pair of neutral P and Mo atoms in vacuum, lowest electronic state found, the interaction energy over the bare nuclei's repulsion
functional: scalar-relativistic r²SCAN
remark: not checked against measurements
screening function (1.8 Å apart): -0.000254
screening function (2 Å apart): -0.000639

pair of neutral P and Cd atoms in vacuum, lowest electronic state found, the interaction energy over the bare nuclei's repulsion
functional: scalar-relativistic r²SCAN
remark: not checked against measurements
screening function (2 Å apart): 0.000191
screening function (2.2 Å apart): 3.04e-05
screening function (2.4 Å apart): -7.7e-05
screening function (2.6 Å apart): -0.000111